| Crystal | Case | Theory | Remark | Harmonic vibrational frequency [cm-1] |
|---|---|---|---|---|
| amorphous SiO$_{2}$ slab bearing 4.1 OH per square nanometer of surface | band of the symmetric C-H stretch of CH3 bonded to N (one mode per cell) at the reacting site after the step O-H* + (O)2Hf(NEtMe)2* → (O)3Hf(NEtMe)* + HNEtMe (earlier: Hf(NEtMe)4 binds at O-H and loses NEtMe as HNEtMe, then the grafted group loses NEtMe as HNEtMe to another O-H), lateral cell size 1.5 nm² | rev-vdW-DF2 | such values missed their lab check in r2SCAN+rVV10; one small patch, and a learned potential made the glass; the product may have lower forms | 2892 |